First-principles data

According to optB88-vdW//r2SCAN+rVV10, the reaction [C6H13S]* + HfCp(NMe2)3 → NMe2* + [C6H13S]Hf(C5H5)(NMe2)2 (HfCp(NMe2)3 = (cyclopentadienyl)tris(dimethylamido)hafnium) at a full inhibitor layer of hexanethiol (bound by HexSH → C6H13S* + ½ H2; 6.1 per nm²) on bare W(110) surface (cell footprint 1.48 nm²) (remark: not checked against measurements; from a constrained structure, not a true saddle) has a TS energy relative to separated reactants of 14.10 eV and a reaction barrier from the adsorbed state of 14.67 eV. According to HSE06-D3(BJ)//r2SCAN+rVV10, the reaction O-H* + MoF6 → O-MoF5* + HF at a full inhibitor layer of acetic acid (bound by AcOH + OH* → C2H3O2* + H2O; 3.4 per nm²), less one molecule per cell, on amorphous SiO₂ surface with an OH density of 4.1 nm⁻² (cell footprint 1.45 nm²) (remark: not checked against measurements; one patch of a glass that a learned potential made; the slab has a lower form) has a TS energy relative to separated reactants of 0.57 eV, a reaction barrier from the adsorbed state of 0.81 eV, a reaction energy with the products still adsorbed, referenced to the separated reactants of -0.62 eV and a reaction energy from the separated reactants to the separated products of -0.22 eV.